DFT results

a shorted capacitor of wurtzite AlN (0001) between RhAl(110) electrodes (8 cation planes thick, CsCl-type RhAl strained to fit the film, abrupt single-domain model, polarized from bottom to top, with one N vacancy in the outermost layer at the bottom interface, one per 83 Å², neutral cell) was studied in r2SCAN+rVV10 (remark: not checked against measurements; the electrode is strained by up to 6.4%; an electrode reconstructed), where its distance from the emptied site to the nearest Rh (after relaxation) equals 1.56 Å, its distance from the emptied site to the nearest N (after relaxation) equals 2.89 Å and its distance from the emptied site to the nearest Al (after relaxation) equals 1.70 Å.